Simulation summary

At the BEEF-vdW level, PtNbS₂TeSe (space group P1, No. 1) (remark: doubtful: it includes the strain energy of another functional's geometry) shows a configurational energy relative to the ordered P1 structure containing 80% unlike pairs of 17.89 meV atom⁻¹.